Simulation summary

trigonal Ga5AlAs5Bi in P3m1 by PBEsol -> bulk elastic modulus 63 GPa
monoclinic ZrNbSi2 in P21/m by PET-OMat-S (machine-learned potential) -> bulk elastic modulus 160 GPa
fluorite-type NiSi2 by PBE -> bulk elastic modulus 143 GPa
InGaAs2 in P3m1 by PET-OMAD-S (machine-learned potential) -> bulk elastic modulus 58 GPa
orthorhombic RuPdNiSi6 in Imm2 by PET-OMat-S (machine-learned potential) -> bulk elastic modulus 145 GPa
cubic GaSb by PBEsol -> bulk elastic modulus 51 GPa; vs measured: bulk modulus 56.1 GPa (4-coordinated)
calcite-type GaBO3 by PBE -> bulk elastic modulus 184 GPa
trigonal Ga2Al4SbAs5 in P3m1 by PET-OMat-S (machine-learned potential) -> bulk elastic modulus 60 GPa
cubic AgRu3 in Pm-3m by PBE+D3(BJ) -> bulk elastic modulus 249 GPa
trigonal Ge11C in P3m1 by SevenNet-0 (machine-learned potential) -> bulk elastic modulus 56 GPa
trigonal Cd2AsI in P3m1 by AM05 -> bulk elastic modulus 20 GPa
cubic GaP by PET-OMat-S (machine-learned potential) -> bulk elastic modulus 75 GPa; vs measured: bulk modulus 89.8 GPa (adiabatic, ultrasonic)